When P on S's site in zinc-blende ZnS (space group F-43m) (charge +3, C1 symmetry) is calculated with r2SCAN (remark: the defect has a further local mode, which wasn't calculated; the cell may be too small), the average P–S bond length (2 bonds of the defect P, 64-site supercell, single k-point) is 2.180 Å and the total magnetic moment (spin contribution) is 0 μ_B.